| formula | space group | system | functional | remark | work function Φ [eV] | lab value |
|---|---|---|---|---|---|---|
| AuCu(001) slab | No. 141 | 12.0 Å film | PBEsol | - | 4.9 | - |
| Zr<sub>3</sub>Ru<sub>2</sub>NiGa<sub>3</sub>(10-10) slab | No. 189 | 6.1 Å film | HSE06 | - | 3.6 | - |
| Sr<sub>2</sub>InSn(100) slab | No. 11 | 18.7 Å film | r2SCAN | - | 3.0 | - |
| AsP | - | germanium dopant on an arsenic site (Ge<sub>As</sub>) in a sheet, 25% Ge | LDA | - | 5.2 | - |
| Sr<sub>2</sub>Ag(101) slab | No. 140 | 7.9 Å film | HSE12s | - | 2.5 | - |
| Ta<sub>6</sub>W<sub>5</sub>Ru(001) slab | No. 71 | 20.3 Å film | PBEsol | - | 4.8 | - |
| MgZr<sub>3</sub>Co<sub>2</sub>(101) slab | No. 123 | 8.8 Å film | r2SCAN | doubtful | 3.9 | - |
| La4Ag3Sn | I4/mmm | (100) surface, 8.1 Å film | r2SCAN | - | 3.1 | - |
| Hf2MnRh | Fm-3m | (110) surface, 11.2 Å film | r2SCAN | - | 4.2 | - |
| IrGa<sub>2</sub>(10-10) slab | No. 189 | 6.1 Å film | r2SCAN | - | 4.8 | - |
| Sc<sub>2</sub>HfB<sub>6</sub>(10-10) slab | No. 191 | 4.7 Å film | HSE06 | doubtful | 4.2 | - |
| LaCu<sub>2</sub>GaSn(100) slab | No. 129 | 6.6 Å film | HSE06 | doubtful: the cells may differ in a second way, such as a distortion that only some of them made, so their differences needn't come from the stated change | 3.8 | - |
| Fe(10-10) slab | No. 191 | 4.5 Å film | PBEsol+SOC | - | 4.3 | Fe (Im-3m): work function 4.31 eV (average of many determinations) |
| ZrGe3 | - | (001) film, about 10 Å thick, with Y for the outermost Zr | HISS | doubtful: this k-mesh is coarse for a metal | 4.1 | - |
| SrNiIn<sub>4</sub>(110) slab | No. 63 | 12.9 Å film | SOGGA | - | 3.4 | - |
| TaCrN(10-10) slab | No. 157 | 13.1 Å film | r2SCAN | doubtful | 3.7 | - |
| NiCu<sub>5</sub>(100) slab | No. 12 | 11.3 Å film | PBEsol | - | 4.6 | - |
| Mn<sub>2</sub>FeAs(110) slab | No. 216 | 6.0 Å film | HISS | doubtful | 4.2 | - |
| VAu(100) slab | No. 11 | 5.5 Å film | HSE06 | - | 4.3 | - |
| Pd<sub>5</sub>Al<sub>2</sub>(001) slab | No. 15 | 3.6 Å film | HSE06 | - | 4.4 | - |
| Pd<sub>2</sub>Al(110) slab | No. 139 | 14.5 Å film | r2SCAN+rVV10 | - | 4.8 | - |
| SrRuPF(100) slab | No. 129 | 14.0 Å film | r2SCAN | - | 3.5 | - |
| ordered MnAs<sub>0.5</sub>Sb<sub>0.5</sub>(11-20) slab | No. 187 | 5.6 Å film | r2SCAN | - | 4.5 | - |
| ScAu<sub>8</sub>Ag<sub>2</sub>(100) slab | No. 12 | 14.3 Å film | PBEsol | - | 4.5 | - |
| CaNiGa<sub>4</sub>(001) slab | No. 51 | 13.6 Å film | r2SCAN | - | 3.2 | - |
| Pd2Cu2Sn | C2/m | (110) surface, 10.1 Å film | optB88-vdW | - | 4.6 | - |
| RhAuIn4 | - | (101) film, about 7 Å thick ({111} on the underlying cubic axes), with Al for the outermost In | r2SCAN | - | 4.1 | - |
| Sc<sub>2</sub>Pt<sub>5</sub>Zn(100) slab | No. 55 | 8.3 Å film | HSEsol | - | 4.0 | - |
| Pd<sub>3</sub>In(100) slab | No. 59 | 9.2 Å film | PBEsol | - | 4.9 | - |
| ScVFe<sub>2</sub>(110) slab | No. 123 | 10.3 Å film | r2SCAN | doubtful: a missing or small moment may come from starting with too little spin, or none | 4.1 | - |
| MoRu6Al5 | Immm | (001) surface, 6.3 Å film | HISS | - | 4.8 | - |
| WMo<sub>2</sub>Cr(110) slab | No. 99 | 8.7 Å film | r2SCAN | - | 4.7 | - |